Simulation summary

bare C54-TiSi2(001), surface Ti atom (bonded to 7 Si, and to N of the adsorbate; 0.3 Å above the adsorbate-free surface's top heavy atom) beside intact adsorbed W(NtBu)2(NMe2)2, coverage 0.64 per nm² | r2SCAN on r2SCAN+rVV10 geometries (remark: the thin slab distorts; the surface is metastable, as it has a lower form; partly dissociated, with a bond stretched by over 18%; a bond of the surface opens) | Q_Bader of Ti (ground state) 1.48 e | Bader charge on core-ionised Ti, counting the hole's positive charge 1.08 e